ScCuSnS3 (Cmc21), neutral S vacancy (next to 1 Cu, 2 Sc and 1 Sn), 36-atom cell, from the pure elements / r2SCAN / E_f 3.20 eV
YZr2Cu9 (R-3m), neutral Cu vacancy defect (site 3 of 3), relative to the pure elements, supercell of 36 atoms / PBEsol / E_f 1.61 eV
Na4Ag2SbBi (Amm2), neutral Bi-on-Na antisite defect (site 2 of 2), relative to the pure elements, supercell of 32 atoms / HSE06 (remark: doubtful: it includes the strain energy of another functional's geometry) / E_f 1.49 eV
MgHg2Zn2Te5 (Cm), neutral Hg-on-Zn antisite (site 1 of 2), 30-atom cell, from the pure elements / r2SCAN+SOC (remark: doubtful: it includes the strain energy of another functional's geometry) / E_f 0.55 eV
Cd2Hg2S3Te (Pm), neutral Hg-on-Te antisite defect, relative to the pure elements, supercell of 32 atoms / SCAN (remark: doubtful: it includes the strain energy of another functional's geometry) / E_f 1.14 eV
CoIn8 (P31m), neutral In vacancy defect (next to 9 In), indium-rich, 27 atoms/cell / HSE06 (remark: doubtful: it includes the strain energy of another functional's geometry) / E_f 1.01 eV
CaScAu4Al2 (R-3m), neutral Ca vacancy defect, relative to the pure elements, supercell of 32 atoms / r2SCAN+SOC (remark: doubtful: it includes the strain energy of another functional's geometry) / E_f 2.66 eV
Ag4Zn3 (I4/mmm), neutral Ag vacancy (site 1 of 2), 35-atom cell, Zn-rich / PET-MAD-S 1.6 (machine-learned potential) (remark: doubtful: it relaxed to a cell whose proportions differ from the given one's by over 8%) / E_f 0.61 eV
PtNi6Ge (P-6m2), neutral Pt-on-Ni antisite defect (site 2 of 2), relative to the pure elements, supercell of 24 atoms / MACE-MPA-0 (machine-learned potential) / E_f 0.15 eV
In5Ga3Se5S3 (P3m1), neutral In vacancy defect (site 4 of 5), relative to the pure elements, supercell of 48 atoms / HSE06+D3(BJ) (remark: doubtful: it includes the strain energy of another functional's geometry) / E_f 4.15 eV
Ti3Ag3S8 (R-3m), neutral Ti interstitial, 28-atom cell, from the pure elements / GAM (remark: doubtful: it includes the strain energy of another functional's geometry) / E_f -1.79 eV
InGa3TeSe3 (P1), neutral Se-on-Te antisite defect (site 1 of 2), relative to the pure elements, supercell of 32 atoms / rVV10 / E_f -0.43 eV
MnRh5Se8 (I-4m2), neutral Rh vacancy defect (6-fold site), relative to the pure elements, supercell of 28 atoms / r2SCAN (remark: doubtful: it includes the strain energy of another functional's geometry) / E_f 1.83 eV
Cs2PdSeTe (Imm2), neutral Cu interstitial, 35-atom cell, from the pure elements / PBEsol / E_f 1.84 eV
Li4HF3 (Pm-3m), neutral F vacancy defect, relative to the pure elements, supercell of 32 atoms / LDA (remark: doubtful: it includes the strain energy of another functional's geometry) / E_f 7.23 eV
Mg4Au2Sn (R-3m), neutral Mg vacancy defect (11-fold site), relative to the pure elements, supercell of 28 atoms / r2SCAN / E_f 0.91 eV